{"compound": "Ag3TaSeTe3", "space_group": "R3m, No. 160", "method": "PET-OMat-S (machine-learned potential)", "elastic tensor component C44 [GPa]": 11.19, "Poisson's ratio (Hill)": 0.340, "speed of sound (longitudinal, polycrystalline) [km s⁻¹]": 2.946, "transverse sound velocity vt of the polycrystalline aggregate [km s⁻¹]": 1.452, "Debye temperature derived from elastic moduli [K]": 161.2}